According to r2SCAN, an O atom (bonded to 2 In and 1 Ga; 1.62 Å from the defect) at interstitial H (charge -1; as a hydroxyl; nearest metals Ga at 2.4 Å, In at 2.7 Å, In at 2.8 Å, In at 2.8 Å and In at 3.2 Å) in amorphous InGaO_x (In/Ga = 2/1) (remark: not checked against measurements; a learned potential made the glass; it may ionize in a larger cell; metals trap two of the electrons, and in HSE06 such forms are almost never as stable as charge +1; without the cell's charged background, about 0.2 eV higher per unit of positive charge; with the core hole its sign may differ) has an initial-state contribution to the O 1s binding energy shift from the average over O atoms in the defect-free film of 0.17 eV and an O 1s binding energy shift without final-state effects, relative to the same atom in the absence of the defect of 0.37 eV.